Computed values

Within PBEsol on HSE06 geometries, Sc on Si's site next to interstitial O in 4H-SiC (P63mc) (4H polytype, charge 0, spin 1/2, on the quasi-cubic site of Si, about Cs symmetry, nucleus: Si with 4 C at 1.83 to 1.88 Å, 1.83 Å from the atom with the most spin, mean of 2 alike) is found to have a net unpaired spin inside the atomic Voronoi polyhedron of 0.009 electrons.
The Ba–Cu complex (Ba_{Hf}–Cu_{i}) in monoclinic HfO2 (charge +1, spin 1, about C1 symmetry, nucleus: Hf with 7 O at 2.03 to 2.37 Å, 3.35 Å from the atom with the most spin) was studied in PBEsol on HSE06 geometries, where its net unpaired spin inside the atomic Voronoi polyhedron equals -0.007 electrons.